First-principles data

Task: estimate the r2SCAN+rVV10 result for CH₄ on the clean rutile GeO₂(110) surface (non-dissociative adsorption, θ = 0.93 nm⁻²).
Answer: shortest adsorbate-surface C(ads)···Ge(surf) contact (non-bonded) 3.12 Å and maximum change in C–H bond length upon adsorption 0.005 Å

Q: What does ωB97M-V//ωB97X-D3(BJ) give for the reactant complex of the gas-phase oxidative addition Rh(EtCp) + SiHCl3 → RhH(SiCl3)(EtCp) (2S+1 = 3) (remark: not checked against measurements)?
A: The enthalpy relative to the separated reactants at 298 K is -62.5 kJ/mol.